Calculated properties

LDA gives ScInGaAlO6 (R3, rhombohedral) (remark: doubtful: it includes the strain energy of another functional's geometry) an energy of mixing ΔE_mix (reference states: In2GaAlO6 and Sc2GaAlO6, both in space group R-3) of 7.953 meV per atom.